Compound  Functional  Work of separation W_sep [J/m²]  Shortest nearest-neighbour distance across the interface [Å]  Interface dipole [eV]
I41/amd TiO2(101) on R-3m KLuS2(0001)  r2SCAN+rVV10  0.48  2.69  3.37
film of cubic GaN(110) on orthorhombic BaTiO₃(010)  r2SCAN+rVV10  1.27  1.91  1.39